{"compound": "Al5Zn12Y2", "space_group": "R-3m, rhombohedral", "method": "r2SCAN", "density of states at the Fermi energy [per eV per atom]": 0.33}
{"compound": "CrOF", "space_group": "Pmmn, orthorhombic", "method": "HSE06", "size of the largest magnetic moment inside any chromium atomic sphere [Bohr magnetons]": 2.46}
{"compound": "CrAg2O2", "space_group": "P-3m1, trigonal", "method": "r2SCAN+U", "width of the hyperbolic region [eV]": 0.77, "mean imaginary dielectric constant ε₂ due to interband transitions at wavelengths of 800 to 2500 nm": 11}
{"compound": "Al9Pt2Sr3", "space_group": "Immm, orthorhombic", "method": "r2SCAN", "total DOS at the Fermi energy calculated with SOC [per eV per atom]": 0.39}